DFT results

r²SCAN gives Cu2HgGa in P4/nmm a theoretical density of 11.03 g/cm³, a decomposition energy ΔEd (compound minus competing phases) of 148 meV/atom, a cohesive energy (E_coh) of 2.71 eV per atom and a D(EF) of 0.28 per eV per atom.
r²SCAN predicts that Ga3Ni3Pb in P-3m1 has a bulk modulus K of 68 GPa.